DFT results

transition-state theory on rev-vdW-DF2//r2SCAN+rVV10 (no better than guessing on published processes) gives the initial uptake of trichloro(cyclopentadienyl)hafnium after the inhibitor acetylacetone (enol) (100 Pa; a full layer wherever it stays) on bare W(110) versus amorphous Si3N4 with 4.3 NH2 and 4.3 NH per nm² (precursor partial pressure 10 Pa) (remark: this method missed its lab check on sticking probabilities; first steps on ideal surfaces, not a film's selectivity; one patch of a glass that a learned potential made; the limits are for a further step that takes 1 s or no time; the slab has a lower form; this approach missed its lab check on selectivity; uptake on W(110) is rough) a lower estimate of log10 of the relative uptake rate, W(110) vs. Si3N4, at T = 150 °C of -22.3, a lower estimate of log10 of the relative uptake rate, W(110) vs. Si3N4, at T = 250 °C of -18.4, a lower estimate of log10 of the relative uptake rate, W(110) vs. Si3N4, at T = 350 °C of -17.2, an upper end of the range of log10(rate on W(110) / rate on Si3N4) for uptake at 150 °C of -19.7, an upper end of the range of log10(rate on W(110) / rate on Si3N4) for uptake at 250 °C of -15.7 and an upper end of the range of log10(rate on W(110) / rate on Si3N4) for uptake at 350 °C of -12.9.